{"formula": "Si(OSiH₃)₂(GeH₃)-GeH₃ + HF₂⁻(aq) (Si–Ge cleavage, cluster model of SiGe under native oxide)", "case": "explicit solvation by 3 further H2O, 1 mol dm⁻³ etchant, by an associative mechanism", "xc": "ωB97M-V/C-PCM//B3LYP-D4", "remark": "this method missed its lab check", "Gibbs energy change ΔG for forming the prereaction complex from the separated reactants at 25 °C [kJ mol⁻¹]": 42.2, "Gibbs free energy change at 25 °C from the separated reactants to transition state 1 (Si-F bond-forming step) [kJ mol⁻¹]": 52.4, "ΔG for forming the first intermediate, an adduct, from the separate reactants at 25 °C [kJ mol⁻¹]": 28.3, "G(TS2) − G(separated reactants) for the Si–Ge bond-breaking step at 25 °C [kJ mol⁻¹]": 39.4, "second-intermediate free energy referenced to the free reactants (bond broken, entering group bonded to the centre, 25 °C) [kJ mol⁻¹]": 22.7, "Gibbs energy ΔG of transition state 3 (hydrogen transfer step) with respect to infinitely separated reactants at 25 °C [kJ mol⁻¹]": 53.0}
{"formula": "aqueous oxidation of the Si-Si bond of SiH3-SiH3 (a cluster model of silicon) by H2O2 with HCl", "case": "3 more explicit waters, c(etchant) = 1 mol/L, etchant preassembled, oxidation in one step", "xc": "LC-ωPBE-D3(BJ)/SMD//B3LYP-D4", "remark": "this method missed its lab check", "Gibbs energy change ΔG for forming the prereaction complex from the separated reactants at 25 °C [kJ mol⁻¹]": 32.7, "Gibbs energy of the transition state relative to the separated reactants (2 Si-O bonds form, Si-Si breaks, O-O breaks and H transfer, 25 °C) [kJ/mol]": 163.9, "ΔG of the product complex vs. separated reactants (25 °C) [kJ mol⁻¹]": -469.4}
{"formula": "oxidation of the Si–Si bond in the silicon cluster model SiH₂(SiH₃)-SiH₃ by HO₂⁻ in aqueous solution", "case": "reactants plus 3 explicit H2O, etchant conc. 1 M, multistep oxidative route", "xc": "ωB97M-V/SMD//B3LYP-D4", "remark": "this method missed its lab check", "Gibbs energy change ΔG for forming the prereaction complex from the separated reactants at 25 °C [kJ mol⁻¹]": 25.7, "Gibbs free energy change at 25 °C from the separated reactants to transition state 1 (Si-O bond-forming step) [kJ mol⁻¹]": 28.0, "intermediate Gibbs free energy w.r.t. reactants at infinite separation (unbroken bond, 25 °C) [kJ mol⁻¹]": 18.5, "free energy of the second transition state (formation of the Si-O bond with cleavage of the Si-Si and O-O bonds) with respect to the isolated reactants at 25 °C [kJ mol⁻¹]": 48.7, "ΔG of the product complex vs. separated reactants (25 °C) [kJ mol⁻¹]": -493.2}
{"formula": "aqueous-phase reaction of H₃PO₄, aided by H₃O⁺, with the silicon nitride model compound Si(NH₂)₃-NH₂ to break the Si–N bond", "case": "reactants plus 3 explicit H2O, preformed etchant complex conc. 1 M, associative mechanism", "xc": "LC-ωPBE-D3(BJ)/SMD//B3LYP-D4", "remark": "this method missed its lab check", "Gibbs energy change ΔG for forming the prereaction complex from the separated reactants at 25 °C [kJ mol⁻¹]": -59.6, "Gibbs free energy change at 25 °C from the separated reactants to transition state 1 (Si-O bond-forming step) [kJ mol⁻¹]": -44.3, "ΔG for forming the first intermediate, an adduct, from the separate reactants at 25 °C [kJ mol⁻¹]": -81.5, "Gibbs free energy change from the separated reactants to the second intermediate, an adduct, at 25 °C [kJ mol⁻¹]": -69.3, "Gibbs free energy of TS2 (4 H transfers) relative to the separated reactants at 25 °C [kJ mol⁻¹]": -68.6, "G_rel of the 3rd intermediate (adduct, T = 25 °C, zero at isolated reactants) [kJ mol⁻¹]": -141.4}
{"formula": "H₃O⁺-mediated Si–O bond hydrolysis in SiF₃–OSi(OSiH₃)₃ (SiO₂ cluster model) in aqueous solution", "case": "explicit solvation by 3 further H2O, 1 mol dm⁻³ etchant, by an associative mechanism", "xc": "PBE0-D3(BJ)/SMD//B3LYP-D4", "remark": "this method missed its lab check; probably too high, as the hydronium must stay beside the bond", "Gibbs energy change ΔG for forming the prereaction complex from the separated reactants at 25 °C [kJ mol⁻¹]": 37.7, "Gibbs free energy change at 25 °C from the separated reactants to transition state 1 (Si-O bond-forming step) [kJ mol⁻¹]": 57.7, "ΔG for forming the first intermediate, an adduct, from the separate reactants at 25 °C [kJ mol⁻¹]": 47.6, "Gibbs free energy change from the separated reactants to the second intermediate, an adduct, at 25 °C [kJ mol⁻¹]": 55.6, "Gibbs energy ΔG of transition state 3 (hydrogen transfer step) with respect to infinitely separated reactants at 25 °C [kJ mol⁻¹]": 60.2, "G_rel of the 3rd intermediate (adduct, T = 25 °C, zero at isolated reactants) [kJ mol⁻¹]": 55.6}
{"formula": "water-induced Si–Si bond scission in the Si(SiH₃)₂(OH)-SiH₃ cluster model of silicon in aqueous solution", "case": "in neat water with 2 additional explicit waters, direct route without adduct formation", "xc": "PBE0-D3(BJ)/SMD//B3LYP-D4", "remark": "this method missed its lab check", "Gibbs energy change ΔG for forming the prereaction complex from the separated reactants at 25 °C [kJ mol⁻¹]": 9.6, "ΔG‡ relative to separated reactants (Si-O forming, Si-Si breaking, 4 H transfers, 25 °C) [kJ mol⁻¹]": 118.6, "ΔG of the product complex vs. separated reactants (25 °C) [kJ mol⁻¹]": -52.6}
{"formula": "H₃O⁺-mediated Sn–O bond hydrolysis in Sn(OH)₃–OSn(OH)₃ (SnO₂ cluster model) in aqueous solution", "case": "2 more waters included explicitly, 1 mol dm⁻³ etchant, proceeds by hydrolysis", "xc": "ωB97M-V/SMD//B3LYP-D4", "remark": "this method missed its lab check; includes the metal's uptake of water; the metal may hold too few waters; forms with a further bridge, which can be much lower, were left out", "Gibbs energy change ΔG for forming the prereaction complex from the separated reactants at 25 °C [kJ mol⁻¹]": -83.7, "relative Gibbs free energy of the Sn–O cleavage TS at 25 °C (separated reactants = 0) [kJ mol⁻¹]": -28.7, "ΔG of the product complex vs. separated reactants (25 °C) [kJ mol⁻¹]": -34.9}
{"formula": "aqueous-phase reaction of HF, aided by H₃O⁺, with the silicon nitride model compound Si(NH₂)₂F-NH₂ to break the Si–N bond", "case": "reactants plus 3 explicit H2O, preformed etchant complex conc. 1 M, associative mechanism", "xc": "PBE0-D3(BJ)/SMD//B3LYP-D4", "remark": "this method missed its lab check", "Gibbs energy change ΔG for forming the prereaction complex from the separated reactants at 25 °C [kJ mol⁻¹]": -22.6, "free energy of TS1 with respect to the isolated reactants at 25 °C (Si–F formation with 3 H transfers) [kJ mol⁻¹]": -8.1, "ΔG for forming the first intermediate, an adduct, from the separate reactants at 25 °C [kJ mol⁻¹]": -108.8, "Gibbs free energy change from the separated reactants to the second intermediate, an adduct, at 25 °C [kJ mol⁻¹]": -107.5, "ΔG(separated reactants → transition state 2) for forming the Si–O bond at 25 °C [kJ mol⁻¹]": -74.2, "G_rel of the 3rd intermediate (adduct, T = 25 °C, zero at isolated reactants) [kJ mol⁻¹]": -107.1}
{"formula": "aqueous cleavage of the B-N bond of B(OH)2-NHB(NH2)2 (a cluster model of boron nitride) by H3PO4", "case": "explicit solvation by 3 further H2O, 1 mol dm⁻³ etchant, by an associative mechanism", "xc": "ωB97M-V/C-PCM//B3LYP-D4", "remark": "this method missed its lab check", "Gibbs energy change ΔG for forming the prereaction complex from the separated reactants at 25 °C [kJ mol⁻¹]": 14.3, "Gibbs free energy change at 25 °C from the separated reactants to transition state 1 (B-O bond-forming step) [kJ mol⁻¹]": 39.8, "ΔG for forming the first intermediate, an adduct, from the separate reactants at 25 °C [kJ mol⁻¹]": 21.9, "ΔG(separated reactants → TS2) at 25 °C (H transfer) [kJ mol⁻¹]": 34.8, "Gibbs free energy change from the separated reactants to the second intermediate, an adduct, at 25 °C [kJ mol⁻¹]": -1.6, "Gibbs free energy of TS3 (B-N bond cleavage) relative to the separated reactants at 25 °C [kJ mol⁻¹]": 27.3}
{"formula": "the aqueous cleavage of the Si-N bond of Si(NH2)2F-NHSiH3 (a cluster model of silicon nitride) by HCl", "case": "3 further explicit waters, etchant at 1 mol/L, its parts already together, associative path", "xc": "LC-ωPBE-D3(BJ)/SMD//B3LYP-D4", "remark": "this method missed its lab check", "Gibbs energy change ΔG for forming the prereaction complex from the separated reactants at 25 °C [kJ mol⁻¹]": -20.9, "Gibbs free energy change at 25 °C from the separated reactants to transition state 1 (Si-O bond-forming step) [kJ mol⁻¹]": 2.8, "ΔG for forming the first intermediate, an adduct, from the separate reactants at 25 °C [kJ mol⁻¹]": -33.0, "ΔG(separated reactants → TS2) at 25 °C (H transfer) [kJ mol⁻¹]": -4.8, "Gibbs free energy change from the separated reactants to the second intermediate, an adduct, at 25 °C [kJ mol⁻¹]": -28.1, "Gibbs energy ΔG of transition state 3 (hydrogen transfer step) with respect to infinitely separated reactants at 25 °C [kJ mol⁻¹]": -26.7}
{"formula": "wet-chemical oxidation of the Ge–Ge bond in the germanium model GeH₂(OH)-GeH₃ with aqueous H₂O₂ as the oxidant", "case": "reactants plus 3 explicit H2O, etchant conc. 1 M, multistep oxidative route", "xc": "LC-ωPBE-D3(BJ)/SMD//B3LYP-D4", "remark": "this method missed its lab check", "Gibbs energy change ΔG for forming the prereaction complex from the separated reactants at 25 °C [kJ mol⁻¹]": 21.9, "ΔG(INT) vs. separated reactants (adduct, 25 °C) [kJ mol⁻¹]": 96.7, "free energy of the second transition state (formation of the Ge-O bond with cleavage of the Ge-Ge and O-O bonds) with respect to the isolated reactants at 25 °C [kJ mol⁻¹]": 171.2, "ΔG of the product complex vs. separated reactants (25 °C) [kJ mol⁻¹]": -351.4}
{"formula": "aqueous cleavage of the Si-Si bond of Si(SiH3)(NH2)(OH)-SiH3 (a cluster model of silicon with nitrogen) by water", "case": "in neat water with 3 additional explicit waters, associative route", "xc": "DLPNO-CCSD(T)/CBS//B3LYP-D4 plus ωB97M-V/SMD solvation", "remark": "this method missed its lab check", "Gibbs energy change ΔG for forming the prereaction complex from the separated reactants at 25 °C [kJ mol⁻¹]": 16.6, "free energy of TS1 with respect to the isolated reactants at 25 °C (Si–O formation with 2 H transfers) [kJ mol⁻¹]": 83.1, "ΔG(INT) vs. separated reactants (adduct, 25 °C) [kJ mol⁻¹]": 6.3, "free energy of the second transition state (Si–Si bond breaking with hydrogen transfer) with respect to the isolated reactants at 25 °C [kJ mol⁻¹]": 58.8, "ΔG of the product complex vs. separated reactants (25 °C) [kJ mol⁻¹]": -101.9}
{"formula": "the aqueous cleavage of the Si-O bond of Si(OH)F2-OSiH3 (a cluster model of SiO2) by HF2⁻", "case": "no further explicit waters, etchant at 1 mol/L, associative path", "xc": "ωB97M-V/SMD//B3LYP-D4", "remark": "this method missed its lab check; with so few waters the separated reactants lie too high, so the etchant seems too reactive", "Gibbs energy change ΔG for forming the prereaction complex from the separated reactants at 25 °C [kJ mol⁻¹]": -4.8, "Gibbs free energy change at 25 °C from the separated reactants to transition state 1 (Si-F bond-forming step) [kJ mol⁻¹]": 3.2, "ΔG(INT) vs. separated reactants (adduct, 25 °C) [kJ mol⁻¹]": -24.1, "relative Gibbs energy of TS2 (Si-O cleavage and H transfer, 25 °C, separated reactants = 0) [kJ mol⁻¹]": 22.9, "ΔG of the product complex vs. separated reactants (25 °C) [kJ mol⁻¹]": -39.1}
{"formula": "splitting of Si(OH)₂F-H at the Si-H bond by F⁻ under aqueous conditions", "case": "explicit solvation by 3 further H2O, 1 mol dm⁻³ etchant, by an associative mechanism", "xc": "DLPNO-CCSD(T)/CBS//B3LYP-D4 plus ωB97M-V/SMD solvation", "remark": "this method missed its lab check", "Gibbs energy change ΔG for forming the prereaction complex from the separated reactants at 25 °C [kJ mol⁻¹]": 15.5, "Gibbs free energy change at 25 °C from the separated reactants to transition state 1 (Si-F bond-forming step) [kJ mol⁻¹]": 20.3, "ΔG for forming the first intermediate, an adduct, from the separate reactants at 25 °C [kJ mol⁻¹]": 0.5, "G(TS2) − G(separated reactants) for the Si–H bond-breaking step at 25 °C [kJ mol⁻¹]": 82.6, "second-intermediate free energy referenced to the free reactants (bond broken, entering group bonded to the centre, 25 °C) [kJ mol⁻¹]": 67.6, "Gibbs free energy of TS3 (2 H transfers) relative to the separated reactants at 25 °C [kJ mol⁻¹]": 71.0}
{"formula": "the aqueous cleavage of the Si-O bond of SiF3-OSiH3 (a cluster model of SiO2) by water (helped by NH4⁺)", "case": "3 further explicit waters, etchant at 1 mol/L, associative path", "xc": "PBE0-D3(BJ)/SMD//B3LYP-D4", "remark": "this method missed its lab check", "Gibbs energy change ΔG for forming the prereaction complex from the separated reactants at 25 °C [kJ mol⁻¹]": 32.2, "Gibbs free energy change at 25 °C from the separated reactants to transition state 1 (Si-O bond-forming step) [kJ mol⁻¹]": 40.3, "ΔG for forming the first intermediate, an adduct, from the separate reactants at 25 °C [kJ mol⁻¹]": 15.7, "ΔG(separated reactants → TS2) at 25 °C (H transfer) [kJ mol⁻¹]": 18.2, "Gibbs free energy change from the separated reactants to the second intermediate, an adduct, at 25 °C [kJ mol⁻¹]": 17.5, "Gibbs energy ΔG of transition state 3 (hydrogen transfer step) with respect to infinitely separated reactants at 25 °C [kJ mol⁻¹]": 40.8}
{"formula": "the aqueous cleavage of the Si-Si bond of SiH2(OH)-SiF3 (a cluster model of silicon) by F⁻", "case": "3 further explicit waters, etchant at 1 mol/L, associative path", "xc": "ωB97M-V/C-PCM//B3LYP-D4", "remark": "this method missed its lab check", "Gibbs energy change ΔG for forming the prereaction complex from the separated reactants at 25 °C [kJ mol⁻¹]": 10.1, "Gibbs free energy change at 25 °C from the separated reactants to transition state 1 (Si-F bond-forming step) [kJ mol⁻¹]": 23.6, "ΔG for forming the first intermediate, an adduct, from the separate reactants at 25 °C [kJ mol⁻¹]": -17.2, "free energy of the second transition state (Si–Si bond breaking) with respect to the isolated reactants at 25 °C [kJ mol⁻¹]": -11.5, "second-intermediate free energy referenced to the free reactants (bond broken, entering group bonded to the centre, 25 °C) [kJ mol⁻¹]": -19.9, "relative Gibbs energy of IM3 at 25 °C (bond broken, new group bound to the center, separated reactants = 0) [kJ mol⁻¹]": -14.5}
{"formula": "the aqueous cleavage of the Al-Sb bond of Al(OH)2(H2O)-SbH2 (a cluster model of AlSb) by HF", "case": "3 further explicit waters, etchant at 1 mol/L, a path on which the metal first binds the new group", "xc": "LC-ωPBE-D3(BJ)/SMD//B3LYP-D4", "remark": "this method missed its lab check; includes the metal's uptake of water; the metal may hold too few waters", "Gibbs energy change ΔG for forming the prereaction complex from the separated reactants at 25 °C [kJ mol⁻¹]": -14.0, "Gibbs free energy difference ΔG at 25 °C of transition state 1 (Al-F formation accompanied by H transfer) with respect to the sum of the isolated reactants [kJ mol⁻¹]": 20.7, "Gibbs free energy of the first intermediate (bond intact, new non-water ligand on the metal) relative to the separated reactants at 25 °C [kJ mol⁻¹]": -43.3, "G(TS2) − G(separated reactants) for the Al–Sb bond-breaking step at 25 °C [kJ mol⁻¹]": -8.0, "Gibbs energy of the second intermediate relative to the separated reactants (with the bond broken and a new group other than water on the metal, 25 °C) [kJ/mol]": -21.4, "Gibbs energy ΔG of transition state 3 (hydrogen transfer step) with respect to infinitely separated reactants at 25 °C [kJ mol⁻¹]": -15.8}
{"formula": "the aqueous cleavage of the Si-Si bond of Si(SiH3)2(OH)-SiH3 (a cluster model of silicon) by H3PO4", "case": "3 further explicit waters, etchant at 1 mol/L, direct path with no adduct", "xc": "LC-ωPBE-D3(BJ)/SMD//B3LYP-D4", "remark": "this method missed its lab check", "Gibbs energy change ΔG for forming the prereaction complex from the separated reactants at 25 °C [kJ mol⁻¹]": 19.1, "Gibbs energy of the transition state relative to the separated reactants (Si-O forms, Si-Si breaks and H transfer, 25 °C) [kJ/mol]": 135.1, "ΔG of the product complex vs. separated reactants (25 °C) [kJ mol⁻¹]": -67.8}
{"formula": "the aqueous cleavage of the Ge-S bond of Ge(OH)3-SGeH3 (a cluster model of sulfur-passivated germanium) by OH⁻", "case": "3 further explicit waters, etchant at 1 mol/L, associative path", "xc": "r2SCAN-D4/SMD//B3LYP-D4", "remark": "this method missed its lab check", "Gibbs energy change ΔG for forming the prereaction complex from the separated reactants at 25 °C [kJ mol⁻¹]": -19.4, "Gibbs free energy change at 25 °C from the separated reactants to transition state 1 (Ge-O bond-forming step) [kJ mol⁻¹]": 24.4, "ΔG(INT) vs. separated reactants (adduct, 25 °C) [kJ mol⁻¹]": -9.7, "G(TS2) − G(separated reactants) for the Ge–S bond-breaking step at 25 °C [kJ mol⁻¹]": -1.7, "ΔG of the product complex vs. separated reactants (25 °C) [kJ mol⁻¹]": -27.0}
{"formula": "H₃O⁺-mediated Ge–S bond hydrolysis in GeH₂(OH)–SGeH₃ (GeS₂ cluster model) in aqueous solution", "case": "3 more waters included explicitly, 1 mol dm⁻³ etchant, proceeds directly with no adduct", "xc": "LC-ωPBE-D3(BJ)/SMD//B3LYP-D4", "remark": "this method missed its lab check; probably too high, as the hydronium must stay beside the bond", "Gibbs energy change ΔG for forming the prereaction complex from the separated reactants at 25 °C [kJ mol⁻¹]": 27.4, "ΔG‡ relative to separated reactants (Ge–O forming, Ge–S breaking, 2 H transfers, 25 °C) [kJ mol⁻¹]": 105.2, "ΔG of the product complex vs. separated reactants (25 °C) [kJ mol⁻¹]": 51.1}
{"formula": "oxidation of the Ga–P bond in the GaP cluster model Ga(OH)₂(H₂O)-PH₂ by H₂O₂ in aqueous solution", "case": "reactants plus 3 explicit H2O, etchant conc. 1 M, multistep oxidative route", "xc": "PBE0-D3(BJ)/SMD//B3LYP-D4", "remark": "this method missed its lab check; includes the metal's uptake of water; the metal may hold too few waters", "Gibbs energy change ΔG for forming the prereaction complex from the separated reactants at 25 °C [kJ mol⁻¹]": -16.7, "Gibbs energy of the first transition state relative to the separated reactants (P-O forms, O-O breaks and 2 H transfers, 25 °C) [kJ/mol]": 84.7, "Gibbs energy of the first intermediate relative to the separated reactants (with the bond whole and no new group other than water on the metal after the oxidant has split, 25 °C) [kJ/mol]": -325.7, "ΔG(separated reactants → transition state 2) for forming the Ga–O bond at 25 °C [kJ mol⁻¹]": -300.0, "Gibbs energy of the second intermediate relative to the separated reactants (with the bond whole and a new group other than water on the metal after the oxidant has split, 25 °C) [kJ/mol]": -310.3, "ΔG of the product complex vs. separated reactants (25 °C) [kJ mol⁻¹]": -337.4}
{"formula": "aqueous oxidation of the Si-Si bond of SiH2(SiH3)-SiH3 (a cluster model of silicon) by H2O2 with H3O⁺", "case": "3 more explicit waters, c(etchant) = 1 mol/L, etchant preassembled, oxidation in one step", "xc": "r2SCAN-D4/SMD//B3LYP-D4", "remark": "this method missed its lab check", "Gibbs energy change ΔG for forming the prereaction complex from the separated reactants at 25 °C [kJ mol⁻¹]": 26.0, "Gibbs energy of the transition state relative to the separated reactants (2 Si-O bonds form, Si-Si breaks, O-O breaks and 2 H transfers, 25 °C) [kJ/mol]": 80.7, "ΔG of the product complex vs. separated reactants (25 °C) [kJ mol⁻¹]": -460.1}
{"formula": "Ge–Ge scission by HCl in aqueous media (germanium modeled as the GeH₂(GeH₃)–GeH₃ cluster)", "case": "3 more waters included explicitly, 1 mol dm⁻³ etchant with its components already associated, proceeds directly with no adduct", "xc": "LC-ωPBE-D3(BJ)/SMD//B3LYP-D4", "remark": "this method missed its lab check", "Gibbs energy change ΔG for forming the prereaction complex from the separated reactants at 25 °C [kJ mol⁻¹]": 23.8, "ΔG‡ relative to separated reactants (Ge-Cl forming, Ge-Ge breaking, 2 H transfers, 25 °C) [kJ mol⁻¹]": 150.2, "ΔG of the product complex vs. separated reactants (25 °C) [kJ mol⁻¹]": 16.1}
{"formula": "the aqueous cleavage of the Si-Cl bond of SiH2(SiH3)-Cl (a cluster model of silicon after a halogen's etch) by acid hydrolysis with H3O⁺", "case": "3 further explicit waters, etchant at 1 mol/L, associative path", "xc": "LC-ωPBE-D3(BJ)/SMD//B3LYP-D4", "remark": "this method missed its lab check; probably too high, as the hydronium must stay beside the bond", "Gibbs energy change ΔG for forming the prereaction complex from the separated reactants at 25 °C [kJ mol⁻¹]": 35.7, "ΔG(INT) vs. separated reactants (adduct, 25 °C) [kJ mol⁻¹]": 54.6, "relative Gibbs energy of TS2 (Si-Cl cleavage and H transfer, 25 °C, separated reactants = 0) [kJ mol⁻¹]": 68.7, "ΔG of the product complex vs. separated reactants (25 °C) [kJ mol⁻¹]": 59.9}